[MACE-MPA-0 (machine-learned potential)] V2MnFe (P4/mmm): lowest zone-center optical phonon frequency (negative if imaginary) = 155.2 1/cm